Simulation summary

According to DFT-r2SCAN, TaBO4 in I41/amd has a Debye average elastic wave velocity (v$_m$) of 5.08 km s⁻¹, a highest acoustic velocity v$_{max}$ over all propagation directions of 9.15 km s⁻¹, a speed of the slowest acoustic mode in its slowest direction of 3.41 km s⁻¹, a longitudinal acoustic impedance of the polycrystalline aggregate of 65.0 MRayl and a κ$_{min}$ (Cahill, 300 K) of 1.61 W/m-K.